DFT results

Crystal; Space group; System; Method; Remark; Hole mass (harmonic mean over directions) [m_e]
Sr3Bi2O8; R-3m; -; GGA-PBE; doubtful; 1.036
Zn7S6Se; Imm2; -1.5% biaxial strain in the (001) plane, other dimensions held; mBJ; doubtful: the differences between the cells may be largely numerical noise or rounding; 0.595
MnNiP2S6; C2; -; rev-vdW-DF2; doubtful: the gap is so narrow that the bands may be inverted; 0.741
Re2O4Cl5; P1; -; rev-vdW-DF2; doubtful; 6.301